Computed values

Compound & Symmetry & Functional & Remark & Result \\
\hline
AlGaBP3 & P3m1 & PET-MAD-S 1.6 (machine-learned potential) & without LO-TO splitting & top zone-centre optical mode 707 cm-1 \\
Mn4Se3Te & Pmm2 & optB88-vdW+U & - & directional harmonic mean hole mass ⟨1/m_h*⟩⁻¹ 0.275 mₑ; largest single-site spin moment (m_max) 4.431 μ_B \\
CoPd2Ni & P4/mmm & MACE-MPA-0 (machine-learned potential) & - & heat of formation 0.06 eV atom⁻¹ \\
In2AlSb3 & P3m1 & r2SCAN+D3(BJ) & - & V/N 32.5 Å3/atom \\